Calculated properties

formula	symmetry	method	result
monoclinic Ca5(BO3)3F	Cm, no. 8	DFT (r2SCAN)	shortest B–O bond length 1.37 Å; shortest Ca–O bond length 2.26 Å; shortest Ca–F bond length 2.36 Å
monoclinic nickel selenite	C2/m, no. 12	r2SCAN+U+rVV10	shortest Se–O bond length 1.71 Å; shortest Ni–O bond length 2.02 Å
Be2SnGeP4	I-4	DFT (r2SCAN)	shortest Be–P bond length 2.18 Å; shortest Ge–P bond length 2.35 Å; shortest Sn–P bond length 2.49 Å
hexagonal vanadium monoselenide	P63/mmc, no. 194	DFT (r2SCAN)	shortest V–Se bond length 2.64 Å
chalcopyrite copper indium telluride	-	r2SCAN+rVV10	shortest Cu–Te bond length 2.57 Å; shortest In–Te bond length 2.81 Å
monoclinic tantalum trisulfide	P21/m, no. 11	r2SCAN+rVV10	shortest S–S distance 2.42 Å; shortest Ta–S bond length 2.49 Å
orthorhombic C10H8CdCl2N2	Pban, no. 50	r2SCAN+rVV10	shortest H–C bond length 1.08 Å; shortest N–C bond length 1.34 Å; shortest C–C distance 1.38 Å; shortest N–Cd bond length 2.34 Å; shortest H–Cl bond length 2.59 Å
Ag2FeF6	C2/m	DFT (r2SCAN)	shortest Fe–F bond length 1.89 Å; shortest Ag–F bond length 2.26 Å
rhombohedral NpBr2F	R3m, no. 160	r2SCAN+rVV10	shortest Np–F bond length 2.39 Å; shortest Br–F bond length 3.07 Å; shortest Np–Br bond length 3.08 Å
tetragonal NaIr2P2	I4/mmm, no. 139	DFT (r2SCAN)	shortest Ir–P bond length 2.34 Å; shortest Na–P bond length 3.25 Å
hexagonal barium aluminate	P6322, no. 182	DFT (r2SCAN)	shortest Al–O bond length 1.74 Å; shortest Ba–O bond length 2.89 Å
monoclinic copper(II) fluoride	P21/c, no. 14	DFT (r2SCAN)	shortest Cu–F bond length 1.90 Å
monoclinic SnGeTe3	P21/c, no. 14	r2SCAN+rVV10	shortest Ge–Te bond length 2.57 Å; shortest Sn–Te bond length 2.97 Å
tetragonal BaLaGa	P4/nmm, no. 129	r2SCAN+rVV10	shortest La–Ga bond length 3.18 Å; shortest Ba–La bond length 3.48 Å
tetragonal FrPb2F5	I4/mmm, no. 139	r2SCAN+rVV10	shortest Pb–F bond length 2.34 Å; shortest Fr–F bond length 3.07 Å
cubic Cu12As4S13	I-43m, no. 217	DFT (r2SCAN)	shortest Cu–S bond length 2.22 Å; shortest As–S bond length 2.28 Å
monoclinic palladium selenate	C2/c, no. 15	DFT (r2SCAN)	shortest Se–O bond length 1.66 Å; shortest Pd–O bond length 2.01 Å
antipovite (Cu5O2(PO4)2)	-	DFT (r2SCAN)	shortest P–O bond length 1.51 Å; shortest Cu–O bond length 1.88 Å
monoclinic gadolinia	-	DFT (r2SCAN)	shortest Gd–O bond length 2.23 Å
monoclinic CaCo4(TeO3)4Cl2	C2/c, no. 15	r2SCAN+U+rVV10	shortest Te–O bond length 1.87 Å; shortest Co–O bond length 1.99 Å; shortest Ca–O bond length 2.31 Å; shortest Co–Cl bond length 2.47 Å
monoclinic RhTeAt	C2/m, no. 12	r2SCAN+rVV10	shortest Rh–Te bond length 2.59 Å; shortest Rh–At bond length 2.86 Å
rhombohedral CuAsBr	R-3m, no. 166	r2SCAN+rVV10	shortest Cu–As bond length 2.27 Å; shortest Cu–Br bond length 2.42 Å
orthorhombic antimony(III) oxyfluoride	Pnma, no. 62	r2SCAN+rVV10	shortest Sb–O bond length 2.00 Å; shortest Sb–F bond length 2.27 Å
monoclinic AgBSe2	P21, no. 4	r2SCAN+rVV10	shortest B–Se bond length 1.92 Å; shortest Ag–B bond length 2.44 Å